{"formula": "single-layer WSe2 with an amorphous Al2O3 overlayer", "case": "Se atom (bonded to 3 W at 2.52 Å; 1.6 Å into the monolayer WSe2 from the interface) in a stack", "xc": "PBEsol ΔSCF on HSE06+D3(BJ) geometries", "remark": "atoms' shifts narrowly missed their lab check; one small model of the interface", "core-level Se 3d binding-energy shift (relative to the mean line inside the monolayer WSe2) [eV]": 0.01, "initial-state part of the Se 3d shift (relative to the mean line inside the monolayer WSe2) [eV]": 0.01, "final-state (screening) part of the Se 3d shift (relative to the mean line inside the monolayer WSe2) [eV]": 0.00}